Simulation summary

At the DFT (PBEsol) level, the Σ3 (110) twist grain boundary in fcc Rh (remark: not checked against measurements; the cut leaves faces that lie above the crystal's plain ones) shows a W_sep of 4.73 J/m².
According to RPBE, the Mo-Mo contact between bcc (110) faces with interfacial C at 7.1 at/nm² (sequence from the lowest layer up, close-packed atomic rows parallel to each other) (remark: the same calculation in r2SCAN missed its lab check; an idealized interface) has a work of separation along the weakest cleavage plane of 4.55 J/m².
At the DFT (PBEsol) level, the Ru(0001)/C/Ru(0001) sandwich (hcp Ru, 7 C atoms per nm²) (sequence from the lowest layer up, close-packed atomic rows parallel to each other) (remark: the same calculation in r2SCAN missed its lab check; an idealized interface) shows a work of separation along the weakest cleavage plane of 5.20 J/m².
According to RPBE, the Σ17 (530)[001] symmetric tilt grain boundary in CsCl-type IrAl (remark: not checked against measurements) has a W_sep of 2.60 J/m².